Compound & Case & Theory & Remark & Result \\
\hline
aqueous Si-F bond hydrolysis in the halogen-etched Si model cluster Si(SiH₃)₃-F & pure water, 2 explicit water molecules added, via the associative pathway & LC-ωPBE-D3(BJ)/SMD//B3LYP-D4 & this method missed its lab check; in ωB97M-V/SMD it lies below a neighboring minimum, so is no barrier from that side & ΔG(separated reactants → TS2) at 25 °C (H transfer) 77.5 kJ mol⁻¹ \\
aqueous cleavage of the Ge-O bond of Ge(GeH3)3-OH (a cluster model of germanium) by F⁻ & 3 added explicit waters, c(etchant) = 1 mol/L, along the associative path & LC-ωPBE-D3(BJ)/SMD//B3LYP-D4 & this method missed its lab check; in ωB97M-V/SMD it lies below a neighboring minimum, so is no barrier from that side & free energy of the second transition state (Ge–O bond breaking and hydrogen transfer) with respect to the isolated reactants at 25 °C 79.3 kJ mol⁻¹ \\
the aqueous cleavage of the B-O bond of BF2-OSi(OH)3 (a cluster model of borosilicate glass) by F⁻ & 3 further explicit waters, etchant at 1 mol/L, associative path & PBE0-D3(BJ)/SMD//B3LYP-D4 & this method missed its lab check; the vibrations don't confirm a saddle & Gibbs energy of the second transition state relative to the separated reactants (B-F forms, B-O breaks and H transfer, 25 °C) 19.0 kJ/mol \\
Zr-N bond-breaking reaction in wet etching of an oxidized zirconium nitride surface (modeled as the cluster Zr(OH)₃-NHZr(OH)₃) by aqueous HCl & 3 additional explicit water molecules, 1 M preassociated etchant, incoming ligand binds to the metal first & LC-ωPBE-D3(BJ)/SMD//B3LYP-D4 & this method missed its lab check; includes the metal's uptake of water; the metal may hold too few waters; forms with a further bridge, which can be much lower, were left out & G_rel(TS2) at 25 °C (Zr–N bond rupture, isolated reactants = 0) -138.3 kJ mol⁻¹ \\
Si-O bond breaking by F⁻(aq) in SiO₂ modeled as a Si(OSiH₃)₂F-OSiH₃ cluster & 3 added explicit waters, c(etchant) = 1 mol/L, along the associative path & PBE0-D3(BJ)/SMD//B3LYP-D4 & this method missed its lab check; no saddle was found, so a constrained structure stands in for it & G_rel(TS2) at 25 °C (Si–O bond rupture, isolated reactants = 0) 75.7 kJ mol⁻¹ \\
breaking of the Ge-O bond in a cluster model of GeO₂, Ge(OH)₃-OGe(OH)₃, on reaction with HF₂⁻ in the aqueous phase & no further explicit solvent waters, etchant at 1 M, associative pathway & PBE0-D3(BJ)/SMD//B3LYP-D4 & this method missed its lab check; the vibrations don't confirm a saddle; with so few waters the separated reactants lie too high, so the etchant seems too reactive & free energy of the second transition state (Ge–O bond breaking and hydrogen transfer) with respect to the isolated reactants at 25 °C 16.4 kJ mol⁻¹ \\
breaking of the Si-Ge bond in a cluster model of SiGe, SiH₃-GeH₃, on reaction with NH₂O⁻ in the aqueous phase & 3 added explicit waters, c(etchant) = 1 mol/L, along the associative path & DLPNO-CCSD(T)/CBS//B3LYP-D4 plus ωB97M-V/SMD solvation & this method missed its lab check; no saddle was found, so a constrained structure stands in for it & G_rel(TS2) at 25 °C (Si–Ge bond rupture, isolated reactants = 0) 12.3 kJ mol⁻¹ \\
Si–Ge scission in SiGe by F⁻(aq) with NH₄⁺(aq) (cluster model: SiH₂(GeH₃)-GeH₃) & 3 additional explicit water molecules, 1 M preassociated etchant, associative pathway & PBE0-D3(BJ)/SMD//B3LYP-D4 & this method missed its lab check; no saddle was found, so a constrained structure stands in for it; in ωB97M-V/SMD it lies below a neighboring minimum, so is no barrier from that side & G_rel(TS2) at 25 °C (Si–Ge bond rupture, isolated reactants = 0) 79.9 kJ mol⁻¹ \\
NH₃-facilitated water attack on cluster-modeled SiO₂ (Si(OSiH₃)₃-OH) with Si-O bond rupture in an aqueous medium & 3 added explicit waters, c(etchant) = 1 mol/L, along the associative path & PBE0-D3(BJ)/SMD//B3LYP-D4 & this method missed its lab check; in ωB97M-V/SMD it lies below a neighboring minimum, so is no barrier from that side & ΔG(separated reactants → TS2) at 25 °C (H transfer) 43.2 kJ mol⁻¹ \\
B-O bond-breaking reaction in wet etching of borosilicate glass (modeled as a B(OH)F-OSi(OH)₃ cluster) by aqueous H₂F₃⁻ & 3 added explicit waters, c(etchant) = 1 mol/L, along the associative path & PBE0-D3(BJ)/SMD//B3LYP-D4 & this method missed its lab check; no saddle was found, so a constrained structure stands in for it & Gibbs energy change from the separated reactants to transition state 2 (B–O bond scission accompanied by 2 hydrogen transfers) at 25 °C 17.0 kJ mol⁻¹ \\